fluorinated monoclinic HfO2(-111) with a surface F density of 18.3 × 10¹⁴ cm⁻², surface Hf atom (bonded to 4 O and 4 F; 2.4 Å below the adsorbate-free surface's top heavy atom) beside reacted AlMe3 (split into CH3Al (on F) and C2H6 (with no bond to the surface)), coverage = 0.76/nm2 by PBEsol ΔSCF on r2SCAN+rVV10 geometries (remark: its lab check passed, but had no case like this; the surface is metastable, as it has a lower form; its calibration, in a metal, may not carry over; other products may be lower; less sure, as electrons probably drifted into a level that the hole pulls down; less sure for a transition metal in a compound) -> Hf 4f7/2 core-level binding energy (CLBE, from the surface's pre-adsorption vacuum level, aligned to one measured peak) 22.66 eV